First-principles data

RPBE on rescaled r2SCAN geometries gives the C-N pair (interstitial C and interstitial N) in CuAl2 in I4/mcm (θ phase structure, 96-site supercell, 2.78 Å apart, sharing 2 host neighbours, C beside 4 Al, N beside 4 Al) (remark: not checked against measurements) a binding energy (positive if they attract) of -0.466 eV.
r2SCAN ΔSCF on r2SCAN+rVV10 geometries predicts that an O atom (bonded to 3 Ru of the surface) of the adsorbed product of the step OMe* → O* + CH3* (earlier: OMe is adsorbed alone) on bare Ru(0001) (coverage 0.99 per nm²) (remark: not checked against measurements; the product may have lower forms) has a core-level O 1s binding-energy shift (relative to O bonded to H and C in gaseous MeOH, after adding the adsorbate-free surface's work function) of -3.71 eV, an initial-state part of the O 1s shift (relative to O bonded to H and C in gaseous MeOH, after adding the adsorbate-free surface's work function) of 2.01 eV and a final-state (screening) part of the O 1s shift (relative to O bonded to H and C in gaseous MeOH, after adding the adsorbate-free surface's work function) of -5.72 eV.